First-principles data

ordered Sc₀.₅Al₀.₂₅In₀.₂₅N (No. 65)
functional: GGA-PBE
density ρ: 5.353 g/cc
mean nearest-neighbour distance: 2.183 Å
cell parameter a: 6.326 Å
lattice parameter b: 8.982 Å
unit-cell edge length c: 3.142 Å
Sc–neighbour distance averaged over the 6 closest atoms: 2.238 Å

ordered Cd₀.₅Hg₀.₅Se₀.₅Te₀.₅ (No. 160), (112̄0) surface, slab thickness = 6.7 Å
functional: PBE+D3
remark: doubtful: it includes the strain energy of another functional's geometry
E_surf: 0.34 J/m2

As₂Ga₃N (No. 156), Si_As (site 2 of 2), substituted fraction x = 1/8
functional: GGA-PBEsol
cell parameter a: 3.724 Å
unit-cell edge length c: 9.312 Å
average distance from the impurity site to the 4 nearest atoms: 2.337 Å
relative change in mean atomic volume: -0.612 %

ordered Mg₀.₅Cd₀.₅S (No. 156), (112̄0) surface, slab thickness = 8.2 Å
functional: HSE06@PBE
calculated E_g (direct): 3.452 eV

ordered PtAl₀.₂₅Ga₁.₇₅ (No. 215)
functional: r²SCAN
cell parameter a: 5.929 Å

cubic lutetium dihydride, neutral V_Lu, 24-atom supercell
functional: TPSS
N(E) within ~0.4 eV of E_F: 0.195 states/eV per atom

beta-silicon nitride (No. 176), (0001) surface, slab thickness = 4.4 Å
functional: GGA-PBE
mean nearest-neighbour distance: 1.675 Å
film thickness t from the outermost nuclear positions: 3.608 Å
separation of the closest pair of atoms: 1.617 Å

Pd₂Pt₃ (No. 12), (100) surface, slab thickness = 12.0 Å
functional: GGA-PBEsol
mean nearest-neighbour distance: 2.692 Å
film thickness t from the outermost nuclear positions: 10.88 Å
separation of the closest pair of atoms: 2.644 Å